Calculated properties

A (100)-oriented surface of barium calcium sulfide (Ba₂CaS₃) in No. 71 (8.6-Å-thick slab) was studied in DFT-LDA, where its valence band maximum below the vacuum level equals 4.3 eV.
Within MS-B86bl, a (110)-oriented surface of titanium tungsten boride (TiWB₂) in No. 38 (5.5-Å-thick slab) is found to have a work function of 4.2 eV.
Within GGA-PBEsol, gallium chromium aluminum oxide (Ga₂CrAlO₆) in No. 146 is found to have an incompressibility of 229 GPa.
Within r2SCAN meta-GGA, a (001)-oriented surface of intermetallic SrMg₆La₅ in No. 71 (8.4-Å-thick slab) (remark: doubtful) is found to have a N(E) within ~0.2 eV of EF of 1.343 states/eV per atom.
Within GGA-PBEsol, intermetallic Ta₅W₄ in No. 139 is found to have an E_form of -0.1 eV atom⁻¹.
Within GAM, a neutral Sb-site vacancy in Ca₄Sb₂S in No. 122 (28 atoms per supercell, pure elements as reference) is found to have a defect formation energy of 2.4 eV.
A neutral Mg-site vacancy (site 2 of 2) in magnesium chromium oxide (MgCrO₄) in No. 12 (simulation box of 24 atoms) was studied in HSE03 (remark: doubtful), where its calculated maximum bandgap in the neighbourhood of the Fermi energy equals 1.518 eV.
Within HSE06 hybrid DFT, a neutral Zr-on-Hf antisite in HfZr3Bi4 in Pmmn (32-atom cell, from the pure elements) (remark: doubtful: it includes the strain energy of another functional's geometry) is found to have a defect formation energy of -0.4 eV.